Q: What does r2SCAN+rVV10 give for BeGe2P2 [I41/amd]?
A: The density is 3.90 g/cm³, the energy above competing phases is 48 meV/atom and the cohesive energy is 4.05 eV/atom.

Q: What does r2SCAN meta-GGA give for CoNiGaAs [Pmn21] (no spin)?
A: The shear modulus is 60.7 GPa and the Young's modulus is 161 GPa.